First-principles data

Pd2Sn3 (P-3m1) by HSE → density of states N(E) averaged over approximately EF ± 0.2 eV 0.353 states/eV per atom
ScNiCr2O6 (R3), -2.4% uniaxial strain along [11-20] by GGA-PBEsol → density of states N(E) averaged over approximately EF ± 0.2 eV 0.490 states/eV per atom, spin polarisation near the Fermi level 99.93 %, largest atomic spin magnetic moment 2.424 Bohr magnetons, strain-induced change in total energy 3.899 meV per atom, uniaxial tensile stress (negative in compression) -5.188 GPa
WC-type molybdenum mononitride by WC → density of states N(E) averaged over approximately EF ± 0.2 eV 0.551 states/eV per atom, Fermi-surface average of vF 6.235 10⁵ m/s
SrCoHgGa2 (P4/mmm, #123) by DFT-LDA → density of states N(E) averaged over approximately EF ± 0.2 eV 0.560 states/eV per atom